{"compound": "diamond cubic Si", "space_group": "Fd-3m", "system": "interstitial Sc, charge 0, spin 3/2, about Td symmetry, nucleus: Sc with 10 Si at 2.50 to 2.79 Å, part of the defect and with the most spin", "method": "PBEsol on HSE06 geometries", "remark": "transition-metal guests' couplings missed their lab check; the ground state is unsure; sensitive to the k-mesh; the orbital term is left out, and may be large", "isotropic component of the ⁴⁵Sc hyperfine interaction [MHz]": -8.22, "anisotropic hyperfine constant b of ⁴⁵Sc (A∥ = a + 2b) [MHz]": 0.00}